compound & symmetry & system & method & remark & result \\
\hline
Ba3MoO6 & R-3 & W replacing Mo (W_Mo) (site 2 of 2), 1/4 substitution & r2SCAN+rVV10 & - & calculated largest E_g near the Fermi energy 2.833 eV; calculated gap between the highest occupied and lowest unoccupied levels 2.833 eV \\
ZrTiN(100) surface & Pmn2_1 & film thickness 6.3 Å & DFT-PBEsol & - & work function φ 3.12 eV \\
V3Ru5 & Pbam & Mo substituting for V (8-fold site), 1 in 12 & DFT-PBEsol & - & substitution energy 1.18 eV \\
Fe4Pt3Ni7 & P4/mmm & Li replacing Ni (Li_Ni) (site 4 of 4), doped with 14.3% lithium & DFT-PBEsol & - & density of states N(E) averaged over approximately E_F ± 0.4 eV 1.145 states/eV per atom; spin polarization near the Fermi level -43.73 %; net spin magnetization integrated over the cell 15.23 μ_B; maximum site-projected spin moment 2.736 μ_B \\
Ca2Hf3O8(110) surface & C2/m & film thickness 5.5 Å & N12 & - & E_vac − E_CBM 2.17 eV \\
SrGaN(100) surface & P4/nmm & film thickness 9.4 Å & DFT-r2SCAN & - & work function φ 2.84 eV \\
ordered Sn0.25Ge0.75O2 & C2 & Bi replacing Ge (Bi_Ge) (site 2 of 2), 1/6 substitution & BLYP & doubtful: it includes the strain energy of another functional's geometry & substitution energy 2.68 eV \\
WIr2Ga & P4/mmm & - & DFT-HSE06 & doubtful: it includes the strain energy of another functional's geometry & formation energy -0.49 eV per atom \\
scandium(III) selenide & P-3m1 & - & HSE06+D3 & - & volume per atom 24.9 Å³ per atom \\
gold & - & substitutional W (W_Au), 1/27 substitution & DFT-PBEsol & - & substitution energy 2.43 eV \\
Pd2GeO6 & C2/m & - & SevenNet-0+D3(BJ) (machine-learned potential) & - & shear modulus (VRH average) 26.51 GPa; Hill-averaged Young's modulus 68.05 GPa; ν (Hill average) 0.283 \\
TiSn3S5Se3 & P1 & - & DFT (LDA) & - & density of states N(E) averaged over approximately E_F ± 0.4 eV 0.290 states/eV per atom \\